{"formula": "a single Mo adatom at a close-packed step, with W in every second site of its edge, of Mo(110)", "xc": "transition-state theory on r2SCAN+rVV10", "remark": "this method missed its lab check on barriers; the slab's magnetism may be an artefact; the added element's arrangement is assumed", "hopping rate per path along the step edge, at its foot, at 25 °C [s⁻¹]": 0.53, "hopping rate per path along the step edge, at its foot, at 100 °C [s⁻¹]": 200, "hopping rate per path along the step edge, at its foot, at 250 °C [s⁻¹]": 170000, "hopping rate per path along the step edge, at its foot, at 400 °C [s⁻¹]": 7.2e+06}
{"formula": "Rh/Rh(111), single adatom at a B-type step with alternating Rh and Mg edge atoms", "xc": "transition-state theory on r2SCAN+rVV10 with PBEsol's prefactor", "remark": "this method missed its lab check on barriers; the adatom is metastable, as it's lower once it enters or rearranges the surface; the slab's magnetism may be an artefact; the added element's arrangement is assumed", "hopping rate per path along the step edge, at its foot, at 25 °C [s⁻¹]": 5.0, "hopping rate per path along the step edge, at its foot, at 100 °C [s⁻¹]": 1100, "hopping rate per path along the step edge, at its foot, at 250 °C [s⁻¹]": 530000, "hopping rate per path along the step edge, at its foot, at 400 °C [s⁻¹]": 1.6e+07}
{"formula": "single Cu adatom at a close-packed Cu(100) step with Ni occupying half of the edge sites in alternation", "xc": "transition-state theory on RPBE with r2SCAN+rVV10's prefactor", "remark": "the same calculation in r2SCAN+rVV10 missed its lab check on barriers; the added element's arrangement is assumed", "hopping rate per path along the step edge, at its foot, at 25 °C [s⁻¹]": 1.2e+07, "hopping rate per path along the step edge, at its foot, at 100 °C [s⁻¹]": 1.5e+08, "hopping rate per path along the step edge, at its foot, at 250 °C [s⁻¹]": 2.8e+09, "hopping rate per path along the step edge, at its foot, at 400 °C [s⁻¹]": 1.4e+10}
{"formula": "single Ru adatom at a square-microfacet (A-type) step on the Ir(111) surface", "xc": "transition-state theory on PBEsol with r2SCAN+rVV10's prefactor", "remark": "the same calculation in r2SCAN+rVV10 missed its lab check on barriers; functionals disagree on its spin", "hopping rate per path along the step edge, at its foot, at 25 °C [s⁻¹]": 1.9e-08, "hopping rate per path along the step edge, at its foot, at 100 °C [s⁻¹]": 0.00026, "hopping rate per path along the step edge, at its foot, at 250 °C [s⁻¹]": 13, "hopping rate per path along the step edge, at its foot, at 400 °C [s⁻¹]": 5300}